DFT results

Au-Cu compound AuCu8 (I4/mmm) by PBEsol (remark: without LO-TO splitting) => top zone-centre optical mode 239 1/cm
lanthanum yttrium antimonide (La5YSb6) (C2/m), (010) slab, 20.4 Å thick layer by HISS => N(E) within ~0.2 eV of EF 0.104 states/eV per atom
Ba-Cu-Zn compound Ba2CuZn (Amm2), (010) slab, 14.0 Å thick layer by MACE-MPA-0 (machine-learned potential) => surface energy σ 0.4 J/m^2
Ti-Rh-Cu compound TiRhCu2 (I4/mmm) by HSE06 => calculated bandgap 0.0 eV
Pd2Ni3GeSi3 (Amm2) by vdW-DF2 => reflectivity R(λ = 589 nm) 59.11 %, refractive index at 589 nm 2.942, Im(ñ) at 589 nm 3.638, refractive index at 193 nm 1.272, Im(ñ) at 193 nm 2.164
strontium magnesium gold germanide (SrMgAu2Ge2) (P-3m1), (11-20) slab, 4.4 Å thick layer by LDA => N(E) within ~0.2 eV of EF 0.409 states/eV per atom
ErV2Ga4 (I4/mmm), (100) surface, 9.8 Å film by PBEsol => calculated bandgap 0.0 eV
ordered Mg0.25Cd0.75S0.25Te0.75(11-20) surface (R3m), 8.9 Å thick layer by LDA (remark: doubtful: it includes the strain energy of another functional's geometry) => surface energy σ 0.4 J/m^2
strontium copper manganese germanide (SrCuMnGe2) (I-4m2) by r2SCAN => total magnetic moment per atom 0.8 μB per atom
TiTa3V8 (P3m1), neutral V vacancy (site 2 of 4), 36-atom cell by LDA => N(E) within ~0.4 eV of EF 1.222 states/eV per atom
cadmium mercury sulfide (Cd2HgS3) (Cmc2_1) by HSE06 => calculated min. direct gap 1.609 eV
Y-Zn-Al compound Y3ZnAl2 (P-3m1), (10-10) slab, 4.4 Å thick layer by PBEsol => calculated bandgap 0.0 eV